Compound & System & Functional & Remark & Result \\
\hline
oxygen vacancy near the a-Al2O3/a-SiO2 interface & 6.1 Å into the amorphous SiO2 from interface 1, total charge 0, reaction: among the atoms of Si-Si + H2O, a step that breaks O-H and forms Si-H & DFT-r2SCAN & one path at one site in one model; may include a change elsewhere in the stack; the start is hardly a minimum; not checked against measurements & reaction energy -3.49 eV \\
α-cristobalite SiO2 (101) with silanol number α_OH = 4.9 nm⁻² (single silanols) & C atom (in C2H7NOSb; bonded to 3 H and N; C-N 1.47 Å) of the adsorbed product of the step O-Sb(NMe2)2* + H2O → O-Sb(NMe2)(OH)* + HNMe2 (earlier: Sb(NMe2)3 binds at O-H and loses NMe2 as HNMe2), surface coverage 0.61 nm⁻² & r2SCAN ΔSCF on r2SCAN+rVV10 geometries & not checked against measurements; the product may have lower forms; less sure, as electrons probably drifted into a level that the hole pulls down & core-level C 1s binding-energy shift (relative to C bonded to 3 H and N in gaseous Sb(NMe2)3) 0.97 eV; final-state (screening) part of the C 1s shift (relative to C bonded to 3 H and N in gaseous Sb(NMe2)3) -0.40 eV \\